Relaxed structures from a DFT study of SiH2Cl2 adsorbed on 4H-SiC(000-1), with one H on each top C atom

They can include metastable forms and reference structures, such as a clean host or a free molecule. Learned potentials proposed many of the starting structures, and made any amorphous part.

A slab (C48Cl2H26Si49), relaxed in r2SCAN+rVV10 with the first 36 atoms held:
125
Lattice="10.6518 0 0 -5.3259 9.2248 0 0 0 32" pbc="T T F"
H 0 0 5
H 5.326 0 5
H 2.663 1.537 5
H 7.989 1.537 5
H 0 3.075 5
H 5.326 3.075 5
H -2.663 4.612 5
H 2.663 4.612 5
H 0 6.15 5
H 5.326 6.15 5
H -2.663 7.687 5
H 2.663 7.687 5
Si 0 0 6.491
Si 5.326 0 6.491
Si 2.663 1.537 6.491
Si 7.989 1.537 6.491
Si 0 3.075 6.491
Si 5.326 3.075 6.491
Si -2.663 4.612 6.491
Si 2.663 4.612 6.491
Si 0 6.15 6.491
Si 5.326 6.15 6.491
Si -2.663 7.687 6.491
Si 2.663 7.687 6.491
C 3.551 0 7.114
C 8.877 0 7.114
C 0.888 1.537 7.114
C 6.213 1.537 7.114
C -1.775 3.075 7.114
C 3.551 3.075 7.114
C 0.888 4.612 7.114
C 6.213 4.612 7.114
C -1.775 6.15 7.114
C 3.551 6.15 7.114
C -4.438 7.687 7.114
C 0.888 7.687 7.114
Si 3.551 0 9.005
Si 8.877 0 9.005
Si 0.888 1.537 9.005
Si 6.214 1.537 9.005
Si -1.775 3.075 9.005
Si 3.551 3.075 9.005
Si 0.888 4.612 9.005
Si 6.214 4.612 9.005
Si -1.775 6.15 9.005
Si 3.551 6.15 9.005
Si -4.438 7.687 9.005
Si 0.888 7.687 9.005
C 0 0 9.639
C 5.326 0 9.639
C 2.663 1.537 9.639
C 7.989 1.537 9.639
C 0 3.075 9.639
C 5.326 3.075 9.64
C -2.663 4.612 9.639
C 2.663 4.612 9.639
C 0 6.15 9.64
C 5.326 6.15 9.639
C -2.663 7.687 9.639
C 2.663 7.687 9.639
Si 0 0 11.523
Si 5.325 0 11.522
Si 2.663 1.537 11.522
Si 7.989 1.537 11.523
Si 0 3.075 11.523
Si 5.326 3.075 11.523
Si -2.663 4.612 11.523
Si 2.663 4.612 11.523
Si 0 6.149 11.523
Si 5.325 6.15 11.522
Si -2.663 7.688 11.522
Si 2.663 7.687 11.522
C 1.775 0 12.153
C 7.101 -0.001 12.151
C -0.888 1.537 12.153
C 4.438 1.537 12.154
C 1.775 3.075 12.152
C 7.101 3.075 12.154
C -0.888 4.612 12.153
C 4.438 4.612 12.154
C 1.775 6.15 12.153
C -3.551 6.15 12.151
C -0.888 7.687 12.153
C 4.438 7.687 12.153
Si 1.775 0 14.044
Si -0.887 1.537 14.045
Si 4.437 1.537 14.045
Si 1.774 3.075 14.042
Si 7.101 3.075 14.044
Si -0.887 4.613 14.045
Si 4.437 4.613 14.045
Si 1.775 6.15 14.044
Si -3.551 6.151 14.041
Si -0.888 7.687 14.044
Si 4.438 7.688 14.044
Si 1.775 9.223 14.041
C 5.326 0 14.64
C 2.662 1.538 14.64
C 7.988 1.536 14.637
C 0 3.075 14.64
C 5.325 3.075 14.642
C -2.664 4.614 14.637
C 2.662 4.612 14.641
C 5.326 6.15 14.64
C 0 6.151 14.64
C -2.663 7.687 14.64
C 2.663 7.688 14.64
C -5.325 9.224 14.639
H 0 0.001 15.74
H 2.658 1.538 15.742
H 7.988 1.521 15.737
H 0.01 3.075 15.74
H 5.322 3.075 15.743
H -2.663 4.629 15.737
H 2.657 4.61 15.742
H -0.001 6.149 15.741
H 5.328 6.151 15.742
H -2.664 7.684 15.742
H 2.663 7.69 15.742
H 0.002 9.223 15.742
H 7.438 3.064 17.656
Cl 9.681 1.365 18.233
Cl -0.931 4.711 18.22
Si 8.585 3.053 18.581
H 8.185 3.063 19.999

A slab (C48Cl2H26Si49), relaxed in r2SCAN+rVV10 with the first 36 atoms held:
125
Lattice="10.6518 0 0 -5.3259 9.2248 0 0 0 32" pbc="T T F"
H 0 0 5
H 5.326 0 5
H 2.663 1.537 5
H 7.989 1.537 5
H 0 3.075 5
H 5.326 3.075 5
H -2.663 4.612 5
H 2.663 4.612 5
H 0 6.15 5
H 5.326 6.15 5
H -2.663 7.687 5
H 2.663 7.687 5
Si 0 0 6.491
Si 5.326 0 6.491
Si 2.663 1.537 6.491
Si 7.989 1.537 6.491
Si 0 3.075 6.491
Si 5.326 3.075 6.491
Si -2.663 4.612 6.491
Si 2.663 4.612 6.491
Si 0 6.15 6.491
Si 5.326 6.15 6.491
Si -2.663 7.687 6.491
Si 2.663 7.687 6.491
C 3.551 0 7.114
C 8.877 0 7.114
C 0.888 1.537 7.114
C 6.213 1.537 7.114
C -1.775 3.075 7.114
C 3.551 3.075 7.114
C 0.888 4.612 7.114
C 6.213 4.612 7.114
C -1.775 6.15 7.114
C 3.551 6.15 7.114
C -4.438 7.687 7.114
C 0.888 7.687 7.114
Si 3.551 0 9.005
Si 8.876 0 9.005
Si 0.888 1.537 9.005
Si 6.213 1.537 9.005
Si -1.776 3.075 9.005
Si 3.55 3.075 9.005
Si 0.888 4.612 9.005
Si 6.213 4.612 9.005
Si -1.776 6.15 9.005
Si 3.55 6.15 9.005
Si -4.438 7.687 9.005
Si 0.888 7.687 9.005
C 0 0 9.639
C 5.326 0 9.639
C 2.663 1.537 9.639
C 7.989 1.537 9.639
C 0 3.075 9.639
C 5.326 3.075 9.639
C -2.663 4.612 9.639
C 2.663 4.612 9.64
C 0 6.15 9.639
C 5.326 6.149 9.639
C -2.663 7.687 9.64
C 2.663 7.687 9.639
Si 0 -0.001 11.523
Si 5.325 0 11.523
Si 2.662 1.537 11.523
Si 7.988 1.537 11.523
Si 0 3.075 11.523
Si 5.325 3.075 11.523
Si -2.664 4.612 11.522
Si 2.662 4.612 11.523
Si 0 6.15 11.522
Si 5.326 6.149 11.522
Si -2.663 7.687 11.523
Si 2.662 7.687 11.522
C 1.775 0 12.154
C 7.101 0 12.154
C 4.438 1.537 12.153
C 9.763 1.537 12.153
C 1.775 3.075 12.154
C 7.101 3.075 12.154
C -0.889 4.613 12.151
C 4.438 4.612 12.153
C -3.551 6.149 12.153
C 1.775 6.149 12.153
C -0.888 7.687 12.153
C 4.437 7.686 12.152
Si 1.775 0 14.046
Si 7.1 -0.001 14.045
Si 4.437 1.537 14.043
Si 9.763 1.537 14.043
Si 1.775 3.075 14.046
Si 7.1 3.075 14.045
Si -0.889 4.613 14.041
Si 4.437 4.612 14.045
Si -3.551 6.15 14.044
Si 1.774 6.149 14.044
Si -0.888 7.687 14.044
Si 4.437 7.686 14.041
C 5.325 0 14.641
C 2.663 1.537 14.641
C 7.988 1.537 14.641
C -0.002 3.075 14.636
C 5.325 3.074 14.641
C -2.663 4.612 14.64
C 2.663 4.612 14.641
C -0.001 6.149 14.641
C 5.325 6.15 14.641
C -2.663 7.686 14.64
C 2.663 7.687 14.641
C 5.324 9.223 14.637
H 5.322 0.001 15.742
H 2.67 1.538 15.742
H 7.987 1.537 15.743
H -0.003 3.088 15.736
H 5.323 3.073 15.742
H -2.661 4.614 15.742
H 2.663 4.61 15.742
H -0.002 6.146 15.742
H 5.325 6.153 15.742
H -2.663 7.687 15.741
H 2.665 7.685 15.742
H 5.324 9.21 15.736
H -0.783 1.469 17.667
Cl -3.767 9.119 18.23
Cl 1.408 3.235 18.266
Si 0.364 1.51 18.592
H -0.043 1.476 20.007

A slab (C48Cl2H26Si49), relaxed in r2SCAN+rVV10 with the first 36 atoms held:
125
Lattice="10.6518 0 0 -5.3259 9.2248 0 0 0 32" pbc="T T F"
H 0 0 5
H 5.326 0 5
H 2.663 1.537 5
H 7.989 1.537 5
H 0 3.075 5
H 5.326 3.075 5
H -2.663 4.612 5
H 2.663 4.612 5
H 0 6.15 5
H 5.326 6.15 5
H -2.663 7.687 5
H 2.663 7.687 5
Si 0 0 6.491
Si 5.326 0 6.491
Si 2.663 1.537 6.491
Si 7.989 1.537 6.491
Si 0 3.075 6.491
Si 5.326 3.075 6.491
Si -2.663 4.612 6.491
Si 2.663 4.612 6.491
Si 0 6.15 6.491
Si 5.326 6.15 6.491
Si -2.663 7.687 6.491
Si 2.663 7.687 6.491
C 3.551 0 7.114
C 8.877 0 7.114
C 0.888 1.537 7.114
C 6.213 1.537 7.114
C -1.775 3.075 7.114
C 3.551 3.075 7.114
C 0.888 4.612 7.114
C 6.213 4.612 7.114
C -1.775 6.15 7.114
C 3.551 6.15 7.114
C -4.438 7.687 7.114
C 0.888 7.687 7.114
Si 3.551 0 9.005
Si 8.877 0 9.005
Si 0.888 1.537 9.005
Si 6.214 1.537 9.005
Si -1.775 3.075 9.005
Si 3.551 3.075 9.005
Si 0.888 4.612 9.005
Si 6.214 4.612 9.005
Si -1.775 6.15 9.005
Si 3.551 6.15 9.005
Si -4.438 7.687 9.005
Si 0.888 7.687 9.005
C 0 0 9.639
C 5.326 0 9.639
C 2.663 1.537 9.639
C 7.989 1.537 9.639
C 0 3.075 9.639
C 5.326 3.075 9.639
C -2.663 4.612 9.639
C 2.663 4.612 9.639
C 0 6.15 9.639
C 5.326 6.149 9.639
C -2.663 7.687 9.639
C 2.663 7.687 9.639
Si 0 0 11.523
Si 5.326 0 11.523
Si 2.663 1.538 11.523
Si 7.989 1.537 11.522
Si 0 3.075 11.523
Si 5.326 3.075 11.523
Si -2.663 4.612 11.522
Si 2.663 4.612 11.523
Si 0 6.149 11.523
Si 5.326 6.149 11.522
Si -2.663 7.687 11.523
Si 2.663 7.687 11.522
C 1.776 0 12.153
C 7.102 0 12.152
C -0.887 1.537 12.154
C 4.438 1.537 12.153
C 1.776 3.075 12.154
C 7.101 3.074 12.153
C -0.887 4.612 12.153
C 4.439 4.612 12.154
C -3.55 6.149 12.152
C 1.776 6.15 12.153
C -0.887 7.687 12.154
C 4.439 7.687 12.153
Si 1.775 0 14.043
Si 7.103 -0.001 14.042
Si -0.887 1.538 14.045
Si 4.439 1.538 14.043
Si 1.775 3.075 14.045
Si 7.102 3.074 14.043
Si -0.888 4.612 14.044
Si 4.439 4.612 14.045
Si -3.55 6.148 14.042
Si 1.776 6.15 14.044
Si -0.887 7.686 14.045
Si 4.439 7.687 14.043
C 0 0 14.641
C 5.327 0.001 14.638
C 2.663 1.537 14.641
C 7.989 1.537 14.641
C 0 3.075 14.641
C 5.326 3.075 14.641
C -2.663 4.611 14.639
C 2.663 4.612 14.642
C 0.001 6.149 14.64
C 5.327 6.15 14.641
C -2.664 7.687 14.638
C 2.664 7.687 14.638
H 5.34 0.006 15.738
H 2.662 1.539 15.742
H 7.987 1.535 15.742
H -0.001 3.078 15.743
H 5.328 3.075 15.742
H -2.663 4.613 15.739
H 2.661 4.615 15.743
H 0.004 6.143 15.741
H 5.329 6.15 15.742
H -2.675 7.679 15.738
H 2.663 7.688 15.739
H -5.326 9.223 15.742
H -1.592 8.949 17.679
Cl -1.933 6.154 18.258
Cl 0.979 7.798 18.256
Si -1.027 7.951 18.604
H -1.227 8.307 20.018

A slab (C48Cl2H26Si49), relaxed in r2SCAN+rVV10 with the first 36 atoms held:
125
Lattice="10.6518 0 0 -5.3259 9.2248 0 0 0 32" pbc="T T F"
H 0 0 5
H 5.326 0 5
H 2.663 1.537 5
H 7.989 1.537 5
H 0 3.075 5
H 5.326 3.075 5
H -2.663 4.612 5
H 2.663 4.612 5
H 0 6.15 5
H 5.326 6.15 5
H -2.663 7.687 5
H 2.663 7.687 5
Si 0 0 6.491
Si 5.326 0 6.491
Si 2.663 1.537 6.491
Si 7.989 1.537 6.491
Si 0 3.075 6.491
Si 5.326 3.075 6.491
Si -2.663 4.612 6.491
Si 2.663 4.612 6.491
Si 0 6.15 6.491
Si 5.326 6.15 6.491
Si -2.663 7.687 6.491
Si 2.663 7.687 6.491
C 3.551 0 7.114
C 8.877 0 7.114
C 0.888 1.537 7.114
C 6.213 1.537 7.114
C -1.775 3.075 7.114
C 3.551 3.075 7.114
C 0.888 4.612 7.114
C 6.213 4.612 7.114
C -1.775 6.15 7.114
C 3.551 6.15 7.114
C -4.438 7.687 7.114
C 0.888 7.687 7.114
Si 3.551 0 9.005
Si 8.877 0 9.005
Si 0.888 1.537 9.005
Si 6.214 1.537 9.005
Si -1.775 3.075 9.005
Si 3.551 3.075 9.005
Si 0.888 4.612 9.005
Si 6.214 4.612 9.005
Si -1.775 6.15 9.005
Si 3.551 6.15 9.005
Si -4.438 7.687 9.005
Si 0.888 7.687 9.005
C 0 0 9.639
C 5.326 0 9.639
C 2.663 1.537 9.639
C 7.989 1.538 9.639
C 0 3.075 9.639
C 5.326 3.075 9.64
C -2.663 4.612 9.639
C 2.663 4.612 9.639
C 0 6.15 9.639
C 5.326 6.15 9.639
C -2.663 7.687 9.639
C 2.663 7.687 9.639
Si 0 0 11.522
Si 5.326 0 11.522
Si 2.663 1.538 11.523
Si 7.989 1.538 11.523
Si 0 3.075 11.522
Si 5.326 3.075 11.523
Si -2.663 4.612 11.522
Si 2.663 4.612 11.523
Si 0 6.15 11.523
Si 5.326 6.15 11.522
Si -2.663 7.688 11.523
Si 2.663 7.687 11.523
C 1.776 0 12.154
C 7.101 0 12.153
C -0.888 1.537 12.153
C 4.438 1.538 12.154
C 1.775 3.075 12.153
C 7.101 3.075 12.154
C -0.888 4.612 12.152
C 4.439 4.612 12.153
C -3.55 6.15 12.153
C 1.776 6.15 12.154
C -0.888 7.688 12.153
C 4.439 7.687 12.152
Si 1.775 0 14.045
Si 7.102 0.001 14.043
Si -0.887 1.537 14.044
Si 4.438 1.538 14.044
Si 1.775 3.075 14.044
Si 7.101 3.075 14.045
Si -0.888 4.611 14.042
Si 4.438 4.613 14.044
Si -3.55 6.15 14.044
Si 1.776 6.149 14.045
Si -0.888 7.688 14.043
Si 4.44 7.687 14.042
C 0 0 14.641
C 5.326 0 14.641
C 2.663 1.538 14.642
C 7.989 1.538 14.641
C 0 3.074 14.639
C 5.326 3.075 14.642
C -2.662 4.613 14.641
C 2.663 4.612 14.641
C -0.001 6.15 14.638
C 5.327 6.15 14.639
C -2.663 7.687 14.641
C 2.664 7.688 14.638
H 5.325 0.002 15.742
H 2.662 1.541 15.743
H 7.99 1.537 15.742
H 0 3.076 15.74
H 5.324 3.077 15.743
H -2.66 4.613 15.742
H 2.667 4.606 15.742
H -0.012 6.142 15.738
H 5.325 6.151 15.739
H -2.663 7.686 15.742
H 2.677 7.694 15.738
H 5.324 9.223 15.742
H 1.038 7.462 17.647
Cl 0.686 4.678 18.27
Cl 3.602 6.316 18.263
Si 1.593 6.478 18.593
H 1.384 6.858 20.001
